Simulation summary

| Compound | Space group | System | Functional | Remark | Result |
|---|---|---|---|---|---|
| Co3Pt | Pmmn | - | r2SCAN | - | shear modulus 97 GPa; Young's modulus 254 GPa |
| BaCu4O5 | Pmma | - | r2SCAN | - | magnetic moment 0.00 μB/atom |
| Cu4OI2 | I-42m | - | r2SCAN+rVV10 | - | volume 21.9 Å³/atom |
| SiNBr | Pca21 | carriers: electrons | HSE06 with spin-orbit coupling where it matters | - | electron effective mass 0.43 m_e |
| Be3N2 | R-3c | - | an optimally tuned hybrid (PBE-based) | - | calculated excess of the least direct gap over the band gap, by the optimally tuned hybrid 0.00 eV; tuned share of exact exchange at short range 27.0 %; spread of the Wannier function that it's tuned on 1.37 Å² |
| In9C20F15 | P1 | no spin | r2SCAN+rVV10 | - | formation energy -1.26 eV/atom |
| Sr2InO3I | P4/nmm | - | HSE06 | - | calculated least direct gap 3.47 eV |
| TiVGa | P63/mmc | - | PBEsol | - | bulk modulus 156 GPa |
| Nb3N2 | R-3c | - | PBEsol | - | formation energy -1.16 eV/atom |
| NiTeO3 | Pnma | - | r2SCAN | - | shear modulus 67 GPa; Young's modulus 169 GPa |
| Ba2Mg3O5 | Immm | - | r2SCAN | - | formation energy -2.74 eV/atom |
| Ni5O5·H2O | P-1 | - | r2SCAN+U+rVV10 | - | density 5.85 g/cm³; energy above competing phases 47 meV/atom |
| MoO2(SeO3) | P21/c | - | r2SCAN+rVV10 | - | formation energy -1.49 eV/atom |
| Cs2ZnSb2Te5 | P21/m | - | HSEsol | - | calculated band gap 1.09 eV |
| Zr3O | R-3m | - | r2SCAN | - | bulk modulus 138 GPa |
| Zn2Au2O3 | R-3m | - | r2SCAN | - | formation energy -0.71 eV/atom |
| TiMo2Fe | F-43m | - | r2SCAN | - | magnetic moment 0.00 μB/atom |
| MnAlO2(BO3) | Cmc21 | - | r2SCAN+U | - | volume 9.1 Å³/atom |
| Ti3Cu3Sb4 | P21/c | - | r2SCAN+rVV10 | the magnetic order is undecided | magnetic moment 0.00 μB/atom |
| VS | P63/mmc | (10-11) facet | r2SCAN | - | surface energy 1.35 J/m2 |
| Mn6IrAl | Amm2 | - | r2SCAN | - | largest atomic moment 3.72 μB; magnetisation 0.77 T; size of the spin polarisation at Fermi level 27 %; lead of parallel spins over the best other order -174 meV per magnetic atom |
| YScZrO5 | P21/c | - | r2SCAN | - | volume 12.3 Å³/atom |
| Mo2NiPt3 | Pmma | - | r2SCAN | - | volume 14.4 Å³/atom |
| NiMnHTeO6 | P21 | - | r2SCAN+U | - | density 5.68 g/cm³ |
| RuNb2O7 | P21/c | - | r2SCAN+rVV10 | - | formation energy -2.40 eV/atom |
| LiCaCu3Ru3O12 | R-3 | - | r2SCAN+U | - | gain of the lowest order found, collinear or not, over the try's own 0.0 meV per magnetic atom; gain of a non-collinear order with the crystal held 0.0 meV per magnetic atom; gain of a non-collinear order over the lowest collinear one 0.0 meV per magnetic atom; gain of a non-coplanar order over the lowest flat or collinear one 0.0 meV per magnetic atom; magnetisation with spins free to turn 0.34 T; net moment per magnetic atom with spins free to turn 0.99 μB |
| CuGaGeP3 | C2 | - | a learned potential, harmonic, on a structure that the potential relaxed and DFT didn't | - | lowest optical phonon at Γ (negative if imaginary) by a learned potential 23 cm⁻¹; highest phonon at Γ without the LO shift by a learned potential 459 cm⁻¹; lowest phonon among the waves that double the cell (negative if imaginary) by a learned potential 11 cm⁻¹; most imaginary phonon (negative, or 0 if there is none) by a learned potential 0 cm⁻¹; top of the phonon spectrum by a learned potential 463 cm⁻¹; mean phonon frequency by a learned potential 246 cm⁻¹ |
| K3Mn5Al2TiO16 | P1 | - | HSE06 | - | calculated band gap 2.03 eV |
| NiTa2NbN4 | Pnnm | - | r2SCAN | - | density 11.49 g/cm³; energy above competing phases 234 meV/atom; cohesive energy 6.68 eV/atom; states at Fermi level 0.35 per eV per atom |
| Ti5Mn3Co2 | R-3m | - | r2SCAN | - | formation energy -0.23 eV/atom |
| W2AlB2 | Cmmm | (130) facet | PBEsol | - | surface energy 2.56 J/m2 |
| Li4NbO5 | P-1 | start: HSE06 | spin-polarised G0W0@HSE06 | - | margin from the conduction edge up to the lowest empty d level by G0W0 from HSE06 3.66 eV |